Simulation summary

Calculations on YCo2B2 (#139) ((111)-oriented single crystal, current in the (111) plane at 90° to [1-10], completely diffuse boundary scattering at the surfaces) with r2SCAN + a Boltzmann size-effect model (remark: not checked against measurements; its bulk resistivity comes from a calculation that missed its lab check) yield a resistivity of a 5 nm wide square wire at 295 K of 29.9 μΩ-cm, a resistivity of a 10 nm wide square wire at 295 K of 20.0 μΩ-cm and a resistivity of a 20 nm wide square wire at 295 K of 14.8 μΩ-cm. With r2SCAN+rVV10, we obtain for tetrakis(dimethylamido)hafnium adsorbed on a full inhibitor layer of trimethylamine (bound by NMe3 → C3H8N* + ½ H2; 3.4 per nm²) on pristine W(110) (lateral cell area: 1.48 nm²) (remark: not checked against measurements) a molecular E_ads, negative for exothermic adsorption of -0.75 eV. Calculations on diffusion of the interstitial H along the Σ13 (510)[001] symmetric tilt grain boundary in rock-salt TiN with DFT-PBEsol (remark: not checked against measurements) yield an Em along [001] of 0.90 eV. With harmonic transition-state theory on optB88-vdW//rev-vdW-DF2, we obtain for SiClCH2CHCH2* → SiCH2CHCH2* + Cl* on Ni/Si-terminated NiSi(111) (remark: the same calculation in rev-vdW-DF2 missed its lab check on barriers; the surface itself rearranges) a log10 kf(200 °C) in s⁻¹ of 9.8, a log10 kf(300 °C) in s⁻¹ of 10.4 and a log10 kf(400 °C) in s⁻¹ of 10.7. Calculations on the reaction B(C2H5)3(g) → B(C2H5)2* + C2H5* (dissociative adsorption; B(C2H5)2 goes to the N atom and C2H5 to the In atom) at two bonded surface atoms (bare In and bare N) on clean (10-10)-oriented InN surface (1.61 nm² slab cell) with r2SCAN+rVV10 (remark: this method missed its lab check on barriers) yield an energy barrier measured from the adsorbed state of 0.30 eV, an energy of the transition state above the separated reactants of -1.57 eV and a reverse barrier of 1.33 eV. With DFT-PBEsol, we obtain for a Zr substitutional on B (ZrB) in zinc-blende boron arsenide (charge state +1, Zr relaxed off-center) (remark: from a small supercell, whose images affect the defect strongly) a zirconium–arsenic separation (3 closest As atoms neighbouring Zr or its initial position) of 2.43 Å, a Zr–As bond-stretching force constant k (3 closest As among the neighbours of Zr and of its original site) of 15.1 eV/Å², a zirconium–boron separation (3 closest B atoms neighbouring Zr or its initial position) of 2.63 Å, a Zr–B bond-stretching force constant k (3 closest B among the neighbours of Zr and of its original site) of 2.1 eV/Å², a 4th shortest Zr···As contact distance among As atoms adjacent to Zr or to its initial position of 2.90 Å and a k_stretch(Zr–As) for the 4th closest As to Zr among those adjacent to it or to its initial site of 2.4 eV/Å². Calculations on a 3-layer stack of GaS in AbbA BccB AbbA stacking (sites labeled bottom to top, uppercase for anions and lowercase for cations) with r2SCAN+rVV10 (remark: not checked against measurements) yield a proportion of the conduction-band-edge state localised in layer 2 from the bottom of 66 % and a proportion of the conduction-band-edge state localised in layer 3 from the bottom of 17 %. Calculations on one H2O molecule in FSG (SiOF) with 7 at.% F (modeled as Si36F8O68) (energetically preferred site in one glass model, centered 2.63 Å from the nearest atom of the unperturbed network, closest approach H–O at 2.01 Å) with rev-vdW-DF2 on r2SCAN+rVV10 geometries (remark: not checked against measurements; the glass is a bond-switching model) yield a solution energy (relative to the free gas, negative if bound) of -0.43 eV. With PBEsol on rescaled r2SCAN geometries, we obtain for a freestanding (100) thin film (t = 0.33 nm) of titanium monosilicide (#62) (4 atomic layers thick, terminated on each side by Ti 0.86 Å above the next Si plane before relaxation, current in the [010] direction at 300 K) (remark: not checked against measurements; very sensitive to the Fermi level) a Sharvin conductance per unit width of 1.17 G₀/nm, a G_ballistic/A of 0.279 ×10¹⁵ S/m², a ballistic G/A as a fraction of the bulk value of 1.06 and a (σ/τ)/(σ/τ)_bulk at equal constant τ of 0.671. Calculations on a vacancy (VAl) in aluminum (#225) (larger supercell with 256 lattice sites) with DFT-r2SCAN (remark: this method missed its lab check on diffusion in compounds, but not in pure metals) yield a defect formation energy, ΔEf of 0.70 eV. With ωB97M-V/SMD//B3LYP-D4, we obtain for the transition state in the aqueous oxidation of the Ge-H bond of GeH(GeH3)2-H (a cluster model of germanium) by H2O2 with H3O⁺ (3 further explicit waters, etchant at 1 mol/L, its parts already together, one-step oxidation; at this point: Ge-O forms, H-O forms, Ge-H breaks, O-O breaks and H transfer) a Ge-H WBO (bond to leaving group) of 0.72, an IAO charge on the central Ge atom of 0.20 e, a q_IAO(leaving H) of -0.01 e and a WBI(Ge–O, forming) of 0.10. With r2SCAN-D4/SMD//B3LYP-D4, we obtain for the oxidation of the Ge–H bond in GeF3-H by peracetic acid in aqueous solution (3 additional explicit water molecules, 1 M etchant, stepwise oxidation) (remark: this method missed its lab check; ωB97M-V's barriers for Ge and SiGe are far above those from measured etch rates) an activation free energy at 25 °C (largest rise from the reactants or any earlier minimum) of 51.6 kJ/mol and a per-bond log10 TST rate (rate in s⁻¹) for 1 M etchant at T = 25 °C of 3.8.